Crystal	Symmetry	Case	Functional	Remark	Principal ¹⁷⁵Lu hyperfine value (smallest in size) [MHz]	Principal ¹⁷⁵Lu hyperfine value (middle in size) [MHz]	Principal ¹⁷⁵Lu hyperfine value (largest in size) [MHz]
monoclinic HfO2	P21/c	Lu on Hf's site next to Ta on Hf's site, charge +1, spin 1/2, about C1 symmetry, nucleus: Lu with 7 O at 2.15 to 2.33 Å, part of the defect, 2.33 Å from the atom with the most spin	HSE	the isotropic part lacks core polarization	-21.3	-22.4	-24.3